lanarkite-type lead oxymolybdate
functional: r²SCAN
highest polar LO phonon frequency: 917 1/cm

monoclinic ordered Sb2Se1.5S1.5 (P2_1/m, monoclinic)
functional: r2SCAN and r2SCAN+rVV10
highest polar LO phonon frequency: 328 1/cm

SrGa2S4 (Cccm)
functional: r²SCAN
highest polar LO phonon frequency: 387 1/cm

orthorhombic hafnium carbodiimide (Hf(CN2)2) (Pbcn, orthorhombic)
functional: r²SCAN
highest polar LO phonon frequency: 2301 1/cm

triclinic copper(II) hexafluoroantimonate (CuSb2F12) (P-1, triclinic)
functional: r2SCAN+rVV10 and HSE06
highest polar LO phonon frequency: 725 1/cm

tetragonal Li2SrSnS4 (I-42m, tetragonal)
functional: r²SCAN
highest polar LO phonon frequency: 425 1/cm

orthorhombic BaNiO2 (Cmcm, orthorhombic)
functional: r2SCAN+U
highest polar LO phonon frequency: 628 1/cm

HP2-SiS2 (P21/c)
functional: r²SCAN
highest polar LO phonon frequency: 626 1/cm

triclinic vanadium(IV) oxide (VO2) (P-1, triclinic)
functional: r2SCAN+U and HSE06
highest polar LO phonon frequency: 936 1/cm

orthorhombic Fe2WO6 (Pbcn, orthorhombic)
functional: r2SCAN+U and HSE06
highest polar LO phonon frequency: 839 1/cm

TlFeBr4 (Pnna)
functional: r2SCAN+U+rVV10 and HSE06
highest polar LO phonon frequency: 310 1/cm

Li4MoO5 (P-1)
functional: r²SCAN
highest polar LO phonon frequency: 861 1/cm

monoclinic GaRuO4 (P2_1/c, monoclinic)
functional: r2SCAN and PBEsol+U
highest polar LO phonon frequency: 729 1/cm

monoclinic SrAs2O4 (C2, monoclinic)
functional: r2SCAN and r2SCAN+rVV10
highest polar LO phonon frequency: 825 1/cm

orthorhombic Sr2Al6O11 (Pnnm, orthorhombic)
functional: r²SCAN
highest polar LO phonon frequency: 965 1/cm

monoclinic CuCo(PO4)2 (P2_1/m, monoclinic)
functional: r2SCAN+U and HSE06
highest polar LO phonon frequency: 1209 1/cm

monoclinic AgCrO3F (C2/m, monoclinic)
functional: r²SCAN
highest polar LO phonon frequency: 1018 1/cm

tetragonal CuAlSiSe4 (I-4, tetragonal)
functional: r²SCAN
highest polar LO phonon frequency: 436 1/cm

LaSiO3F (P-62c)
functional: r²SCAN
highest polar LO phonon frequency: 1142 1/cm

orthorhombic Ag2GeTe2S (Cmc2_1, orthorhombic)
functional: r2SCAN and r2SCAN+rVV10
highest polar LO phonon frequency: 337 1/cm

Cu2ZnSiSe2S2 (Fmm2)
functional: r²SCAN
highest polar LO phonon frequency: 483 1/cm

Ca2YSbO6 (R3)
functional: r²SCAN
highest polar LO phonon frequency: 728 1/cm

orthorhombic Cs2VF6 (Cmcm, orthorhombic)
functional: r2SCAN+U and HSE06
highest polar LO phonon frequency: 701 1/cm

MgNiO2 (R-3m)
functional: r2SCAN+U and HSE06
highest polar LO phonon frequency: 674 1/cm

tetragonal BaGaAlSe4 (P4/nbm, tetragonal)
functional: r2SCAN and r2SCAN+rVV10
highest polar LO phonon frequency: 411 1/cm

tetragonal Sr3ZnON2 (P4/mmm, tetragonal)
functional: r²SCAN
highest polar LO phonon frequency: 744 1/cm

Ruddlesden–Popper NaSmTiO4 (P4/nmm, tetragonal)
functional: r²SCAN
highest polar LO phonon frequency: 908 1/cm

orthorhombic BaEr2Se4 (Pnma, orthorhombic)
functional: r2SCAN and r2SCAN+rVV10
highest polar LO phonon frequency: 221 1/cm

monoclinic MgCo2(PO4)2 (P2_1/c, monoclinic)
functional: r2SCAN+U and HSE06
highest polar LO phonon frequency: 1179 1/cm

triclinic Ca2NiSbO6 (P-1, triclinic)
functional: r2SCAN+U and HSE06
highest polar LO phonon frequency: 742 1/cm

monoclinic AgFeP2O7 (P2_1/c, monoclinic)
functional: r2SCAN+U and HSE06
highest polar LO phonon frequency: 1245 1/cm

tetragonal YScV2O8 (I-4m2, tetragonal)
functional: r²SCAN
highest polar LO phonon frequency: 976 1/cm